First-principles data

## wurtzite AlN (space group P6₃mc, No. 186), Ge_Al–V_Al complex, charge -1, spin 1/2, about Cs symmetry, nucleus: N with 4 Al at 1.89 to 1.91 Å, 2.87 Å from the atom with the most spin
DD-PBE0 on HSE06 geometries results
¹⁴N isotropic hyperfine coupling constant: 4.11 MHz
¹⁴N dipolar HFCC A_dip (A∥ = A_iso + 2A_dip): 2.12 MHz
e²Qq/h (¹⁴N): 0.10 MHz
spin density integrated over the atom's Voronoi cell: 0.036 electrons